DFT results

| Compound | System | Method | Remark | H incorporation energy per atom in the vacancy, referenced to H<sub>2</sub> gas, charge 0 when empty and +1 when filled, Fermi level at the CBM (negative is favorable) [eV] | H incorporation energy per atom in the vacancy, referenced to H<sub>2</sub> gas, charge +2 when empty and +1 when filled, Fermi level at the CBM (negative is favorable) [eV] |
|---|---|---|---|---|---|
| single H trapped at an O vacancy in amorphous In–Ti–O with an In:Ti cation ratio of 5:1 | mean over sites | HISS | a learned potential made the glass; not checked against measurements | -0.32 | -0.77 |